Calculated properties

Cs₂TeI₄ (101) surface (space group I4/mmm, tetragonal), film thickness 12.9 Å by HISS -> calculated min. direct gap 2.955 eV